Crystal & Space group & Theory & Result \\
\hline
Y2Pd2In & Cmmm & r2SCAN meta-GGA & In 5p PDOS per atom integrated over occupied states 2.3; occupied In 5p band centre relative to E$_{F}$ -2.02 eV \\
monoclinic YTiO$_{3}$ & #9 & r²SCAN+U & Y 4d PDOS per atom integrated over occupied states 1.2; barycentre of the filled part of the Y 4d band referenced to the valence band edge E$_{v}$ -5.46 eV; Ti 3d PDOS per atom integrated over occupied states 2.1; barycentre of the filled part of the Ti 3d band referenced to the valence band edge E$_{v}$ -3.94 eV; O 2p PDOS per atom integrated over occupied states 4.9; barycentre of the filled part of the O 2p band referenced to the valence band edge E$_{v}$ -5.03 eV \\
monoclinic YPaSe$_{4}$ & #12 & r²SCAN+rVV10 & Y 4d PDOS per atom integrated over occupied states 1.7; Pa 6d PDOS per atom integrated over occupied states 2.7; Pa 5f PDOS per atom integrated over occupied states 1.6; barycentre of the filled part of the Pa 5f band referenced to the valence band edge E$_{v}$ -1.29 eV; Se 4p PDOS per atom integrated over occupied states 4.4; barycentre of the filled part of the Se 4p band referenced to the valence band edge E$_{v}$ -1.92 eV \\
Sr2InRhO6 & Fm-3m & r2SCAN meta-GGA & O 2p PDOS per atom integrated over occupied states 5.0; occupied O 2p band centre relative to E$_{F}$ -2.89 eV \\
Y11Co4Ga9 & Cmmm & r2SCAN meta-GGA & Y 4d PDOS per atom integrated over occupied states 2.2; occupied Y 4d band centre relative to E$_{F}$ -2.01 eV; Co 3d PDOS per atom integrated over occupied states 7.9; occupied Co 3d band centre relative to E$_{F}$ -1.62 eV; Ga 4s PDOS per atom integrated over occupied states 1.2; occupied Ga 4s band centre relative to E$_{F}$ -6.39 eV \\
orthorhombic titania (TiO$_{2}$) & #60 & r2SCAN meta-GGA & Ti 3d PDOS per atom integrated over occupied states 1.9; barycentre of the filled part of the Ti 3d band referenced to the valence band edge E$_{v}$ -3.47 eV; O 2p PDOS per atom integrated over occupied states 4.9; barycentre of the filled part of the O 2p band referenced to the valence band edge E$_{v}$ -2.62 eV \\
hexagonal Sr$_{4}$Zn$_{2}$GaSi$_{5}$ & #187 & r2SCAN meta-GGA & Zn 3d PDOS per atom integrated over occupied states 10; occupied Zn 3d band centre relative to E$_{F}$ -7.50 eV; Ga 4s PDOS per atom integrated over occupied states 1.1; occupied Ga 4s band centre relative to E$_{F}$ -7.69 eV; Ga 4p PDOS per atom integrated over occupied states 2.7; occupied Ga 4p band centre relative to E$_{F}$ -3.25 eV \\
tetragonal ScFePH & #129 & r2SCAN meta-GGA & H 1s PDOS per atom integrated over occupied states 1.3; occupied H 1s band centre relative to E$_{F}$ -5.39 eV \\
La2Ni2SbAs & P-6m2 & r2SCAN meta-GGA & La 5d PDOS per atom integrated over occupied states 2.1; occupied La 5d band centre relative to E$_{F}$ -2.64 eV; La 4f PDOS per atom integrated over occupied states 0.2; occupied La 4f band centre relative to E$_{F}$ -1.79 eV; Ni 3d PDOS per atom integrated over occupied states 9.0; occupied Ni 3d band centre relative to E$_{F}$ -1.68 eV \\
monoclinic lanthanum yttrium oxide (LaYO$_{3}$) & #5 & r2SCAN meta-GGA & La 5d PDOS per atom integrated over occupied states 1.2; barycentre of the filled part of the La 5d band referenced to the valence band edge E$_{v}$ -1.86 eV; La 4f PDOS per atom integrated over occupied states 0.2; barycentre of the filled part of the La 4f band referenced to the valence band edge E$_{v}$ -0.98 eV; Y 4d PDOS per atom integrated over occupied states 1.1; barycentre of the filled part of the Y 4d band referenced to the valence band edge E$_{v}$ -1.84 eV \\
monoclinic TlFeScCl$_{6}$ & #5 & r²SCAN+U+rVV10 & Tl 6s PDOS per atom integrated over occupied states 2.0; barycentre of the filled part of the Tl 6s band referenced to the valence band edge E$_{v}$ -3.17 eV; Tl 6p PDOS per atom integrated over occupied states 0.7; Fe 3d PDOS per atom integrated over occupied states 6.2; barycentre of the filled part of the Fe 3d band referenced to the valence band edge E$_{v}$ -3.45 eV; Sc 3d PDOS per atom integrated over occupied states 1.5 \\
triclinic C$_{15}$H$_{10}$BrClO & #2 & r²SCAN+rVV10 & Br 4p PDOS per atom integrated over occupied states 5.0; barycentre of the filled part of the Br 4p band referenced to the valence band edge E$_{v}$ -2.30 eV; Cl 3p PDOS per atom integrated over occupied states 5.1; barycentre of the filled part of the Cl 3p band referenced to the valence band edge E$_{v}$ -3.19 eV \\
hexagonal Pd$_{6}$Ge$_{2}$S & #189 & r2SCAN meta-GGA & Pd 4d PDOS per atom integrated over occupied states 9.3; occupied Pd 4d band centre relative to E$_{F}$ -3.37 eV; Ge 4s PDOS per atom integrated over occupied states 1.4; occupied Ge 4s band centre relative to E$_{F}$ -9.59 eV; Ge 4p PDOS per atom integrated over occupied states 2.6; occupied Ge 4p band centre relative to E$_{F}$ -4.52 eV \\
orthorhombic Ba$_{3}$In$_{3}$Sn$_{8}$ & #71 & r2SCAN meta-GGA & Sn 5s PDOS per atom integrated over occupied states 1.6; occupied Sn 5s band centre relative to E$_{F}$ -7.06 eV; Sn 5p PDOS per atom integrated over occupied states 2.7; occupied Sn 5p band centre relative to E$_{F}$ -2.89 eV \\
triclinic C$_{7}$H$_{24}$NNaO$_{5}$S$_{2}$ & #2 & r²SCAN+rVV10 & H 1s PDOS per atom integrated over occupied states 0.5; barycentre of the filled part of the H 1s band referenced to the valence band edge E$_{v}$ -6.07 eV; S 3p PDOS per atom integrated over occupied states 4.4; barycentre of the filled part of the S 3p band referenced to the valence band edge E$_{v}$ -1.71 eV \\
monoclinic LiErW$_{2}$O$_{8}$ & #13 & r2SCAN meta-GGA & Er 5d PDOS per atom integrated over occupied states 1.1; barycentre of the filled part of the Er 5d band referenced to the valence band edge E$_{v}$ -2.98 eV; W 5d PDOS per atom integrated over occupied states 3.0; barycentre of the filled part of the W 5d band referenced to the valence band edge E$_{v}$ -3.90 eV; O 2p PDOS per atom integrated over occupied states 4.8; barycentre of the filled part of the O 2p band referenced to the valence band edge E$_{v}$ -2.16 eV \\
hexagonal ScCo$_{6}$Ge$_{4}$Si$_{2}$ & #191 & r2SCAN meta-GGA & Sc 3d PDOS per atom integrated over occupied states 2.1; occupied Sc 3d band centre relative to E$_{F}$ -3.00 eV; Co 3d PDOS per atom integrated over occupied states 8.0; occupied Co 3d band centre relative to E$_{F}$ -1.94 eV; Ge 4s PDOS per atom integrated over occupied states 1.4; occupied Ge 4s band centre relative to E$_{F}$ -9.50 eV \\
K2CdPH & P21/m & r2SCAN meta-GGA & K 3p PDOS per atom integrated over occupied states 6.0; barycentre of the filled part of the K 3p band referenced to the valence band edge E$_{v}$ -14.66 eV; Cd 4d PDOS per atom integrated over occupied states 10; barycentre of the filled part of the Cd 4d band referenced to the valence band edge E$_{v}$ -8.33 eV; P 3p PDOS per atom integrated over occupied states 4.8; barycentre of the filled part of the P 3p band referenced to the valence band edge E$_{v}$ -1.21 eV \\
triclinic C$_{10}$H$_{12}$Cl$_{4}$CoN$_{2}$ & #2 & r²SCAN+rVV10 & N 2p PDOS per atom integrated over occupied states 2.8; barycentre of the filled part of the N 2p band referenced to the valence band edge E$_{v}$ -7.27 eV; H 1s PDOS per atom integrated over occupied states 0.6; barycentre of the filled part of the H 1s band referenced to the valence band edge E$_{v}$ -6.97 eV; Co 3d PDOS per atom integrated over occupied states 7.3; barycentre of the filled part of the Co 3d band referenced to the valence band edge E$_{v}$ -2.09 eV \\
tetragonal HfTiSi$_{2}$O$_{8}$ & #119 & r2SCAN meta-GGA & O 2p PDOS per atom integrated over occupied states 5.0; barycentre of the filled part of the O 2p band referenced to the valence band edge E$_{v}$ -2.72 eV \\
ScIr2PdB & P4/mmm & r2SCAN meta-GGA & B 2p PDOS per atom integrated over occupied states 2.6; occupied B 2p band centre relative to E$_{F}$ -5.52 eV \\
monoclinic IrAu$_{2}$Sn$_{4}$ & #12 & r2SCAN meta-GGA & Sn 5p PDOS per atom integrated over occupied states 2.5; occupied Sn 5p band centre relative to E$_{F}$ -3.29 eV \\
cubic ordered NaBr$_{0.25}$Cl$_{0.75}$ & #221 & r2SCAN meta-GGA & Br 4p PDOS per atom integrated over occupied states 5.7; barycentre of the filled part of the Br 4p band referenced to the valence band edge E$_{v}$ -0.69 eV; Cl 3p PDOS per atom integrated over occupied states 5.8; barycentre of the filled part of the Cl 3p band referenced to the valence band edge E$_{v}$ -0.88 eV \\
orthorhombic Nb$_{3}$Ru$_{3}$Pd$_{2}$ & #47 & r2SCAN meta-GGA & Nb 4d PDOS per atom integrated over occupied states 4.1; occupied Nb 4d band centre relative to E$_{F}$ -2.73 eV; Ru 4d PDOS per atom integrated over occupied states 7.3; occupied Ru 4d band centre relative to E$_{F}$ -2.69 eV; Pd 4d PDOS per atom integrated over occupied states 9.1; occupied Pd 4d band centre relative to E$_{F}$ -4.02 eV \\